Simulation summary

Compound	Method	Remark	ΔE_diss(0 K) [eV]
PO⁺ formation via neutral loss of OH from PO(OH)⁺ in the gas phase	ωB97M-V//ωB97X-D3(BJ)	not checked against measurements	2.13